Computed values

With DFT-r2SCAN, we obtain for Mn substituting for Pt in Pt2Si (space group I4/mmm) (1 in 16) a density of states within about 0.4 eV of the Fermi level of 0.266 states/eV per atom.